First-principles data

trigonal Ga4OSe4 in P-3m1, gap: HSE06, wavelength: 230, period: 100, width: 30, height: 150
functional: r2SCAN with the gap of HSE06, with independent particles
thin-film refractive index (n) at λ = 230 nm: 2.99
extinction coefficient k of the film at 230 nm: 1.32